Simulation summary

According to perturbation theory (r2SCAN), Bi2SeS2 in Pnma has an electronic permittivity, as AMSET was given it of 12.8.
According to perturbation theory (r2SCAN), the zirconium bromide ZrBr2 in R-3m (temperature: 600, bands: hse06, carriers: electrons, doping: 19) has an electronic permittivity, as AMSET was given it of 9.6.
According to perturbation theory (r2SCAN), orthorhombic SiAs2 in Pbam has an electronic permittivity, as AMSET was given it of 10.3.
At the perturbation theory (r2SCAN) level, KTl3Te2SeS in P21 (temperature: 300, bands: hse06, carriers: electrons, doping: 19) shows an electronic permittivity, as AMSET was given it of 10.8.